Task: estimate the MACE-MPA-0 (machine-learned potential) result for Nb2Ta (I4/mmm, #139).
Answer: lowest optical phonon at the zone centre (negative if imaginary) 138.8 cm⁻¹

Q: What does HSE06@PBE give for HfGe3O8 (Immm)?
A: The calculated band gap is 3.38 eV.

Task: estimate the DFT (PBEsol) result for ordered In0.5Ga0.5N (R-3m, #166).
Answer: bulk modulus 199 GPa

Task: estimate the MACE-MPA-0 (machine-learned potential) result for Mo2NbW (P2/m, #10).
Answer: bulk modulus 302 GPa

Task: estimate the DFT (PBE) result for Na2Te (Fm-3m) (-3% uniaxial strain along [001]).
Answer: calculated band gap 2.02 eV

Q: What does DFT (PBEsol) give for ZnSe (-0.75% biaxial strain in the (001) plane)?
A: The hole mass (harmonic mean over directions) is 0.218 m_e, the energy relative to the unstrained cell is 0.725 meV/atom and the mean in-plane stress, positive in tension is -0.608 GPa.
In experiments on unstrained ZnSe (F-43m), the hole mass is 0.6 m_e (density-of-states).

Task: estimate the DFT-LDA result for beta-cristobalite-type GeO2 (I-42d, #122).
Answer: mean electron mass 0.49 electron masses

Task: estimate the MACE-MPA-0 (machine-learned potential) result for YScN2 (P4/nmm, #129) (remark: without LO-TO splitting).
Answer: top optical phonon 590 cm⁻¹

Task: estimate the DFT-LDA result for VTiGe2 (P4/mmm, #123) (remark: without LO-TO splitting).
Answer: top optical phonon 333 cm⁻¹

Q: What does PET-MAD-S 1.6 (machine-learned potential) give for NbVCB (P3m1, #156)?
A: The lowest optical phonon at the zone centre (negative if imaginary) is 245.3 cm⁻¹.

Task: estimate the DFT (PBEsol) result for Ta3WC2 (P3m1).
Answer: lattice constant a 3.084 Å, lattice constant c 9.662 Å, density 15.67 g/cm³ and mean distance to the nearest neighbour 2.154 Å

Q: What does DFT (PBEsol) give for Ir (+4.5% shear strain between [001] and [110])?
A: The electron-phonon coupling constant λ is 0.426 and the electrons' mean free path at 300 K is 8.513 nm.
As measured, unstrained Ir (fcc, Fm-3m) has an electron–phonon coupling constant of 0.35.

Q: What does PET-OMAD-S (machine-learned potential) give for In3P2As (P3m1, #156)?
A: The elastic constant C44 is 25.28 GPa, the Poisson's ratio (Hill average) is 0.293, the Vickers hardness (empirical estimate) is 4.433 GPa, the longitudinal speed of sound in a polycrystal is 4.454 km/s, the transverse speed of sound in a polycrystal is 2.409 km/s and the elastic Debye temperature is 269.0 K.

Q: What does DFT (r2SCAN) give for Ir2P (Fm-3m, #225)?
A: The density of states within about 0.2 eV of the Fermi level is 0.262 states/eV per atom, the mean Fermi velocity is 11.20 10⁵ m/s, the Drude plasma energy (mean over directions) is 7.934 eV and the resistivity times mean free path, ρλ (mean over directions) is 9.210 10⁻¹⁶ Ω m².

Q: What does DFT-LDA give for NiRhRu2 (P3m1, #156)?
A: The volume is 12.5 Å³ per atom.

Q: What does DFT (PBEsol) give for LiMgAgSn (F-43m)?
A: The bulk modulus is 59 GPa.